First-principles data

With r2SCAN with HSE06 band edges, we obtain for a V(S) center in monoclinic Ag3 La1 P2 S8 [C2/c] (8f position, fractional coordinates 0.13, 0.05, 0.02, synthesis conditions most favouring the defect) (remark: further charges may be stable) a defect formation energy at the valence band maximum (q = +2) of 0.14 eV, a defect formation energy at the valence band maximum (q = +1) of 0.47 eV and a defect formation energy at the valence band maximum (q = 0) of 0.82 eV.

Calculations on Li on Zn's site in Zn4SeS3 [R3m] (site 3a at 0 0 0.75, in the growth that favours it most) with r2SCAN with HSE06 band edges yield a defect formation energy at the valence band maximum (q = +1) of 1.74 eV, a defect formation energy at the valence band maximum (q = 0) of 0.99 eV and a defect formation energy at the valence band maximum (q = -1) of 1.12 eV.